Calculated properties

Compound & Space group & Case & Method & Remark & Result \\
\hline
gas-phase dissociation SiF3(OEt)⁻ → SiF2(OEt)⁻ + F & - & - & ωB97M-V//ωB97X-D3(BJ) & not checked against measurements; the ion is at best metastable; a dipole-bound anion wouldn't show in this basis & dissociation energy D_0 4.10 eV \\
hexagonal carborundum & P6$_{3}$mc, No. 186 & H_i at a pure-edge threading dislocation with b = 1/3⟨11-20⟩, 4H stacking, [0001] line with b = 1/3⟨11-20⟩, glide on (1-100), lowest-energy reconstruction found for the core, single defect per 10.1 Å length of dislocation & HSE06 on r²SCAN geometries & not checked against measurements & stable q (core site, E$_{F}$ − E$_{V}$ = E$_{g}$/2) -1 e; most stable charge state in the bulk with the Fermi level at mid-gap 1 e; charge transition level ε(+1/0) at the dislocation core, relative to the bulk VBM 1.20 eV; charge transition level ε(0/-1) at the dislocation core, relative to the bulk VBM 1.56 eV; +1/-1 charge-state transition energy in the bulk crystal, away from the dislocation, referenced to the bulk valence band edge 1.78 eV \\